Simulation summary

1. HgZn3SeTe2S (space group Pm): LAK (remark: doubtful: it includes the strain energy of another functional's geometry) ΔH_mix relative to HgZn3SeTe3 (Pmm2) and HgZn3SeS3 (Pmm2) 20.48 meV atom⁻¹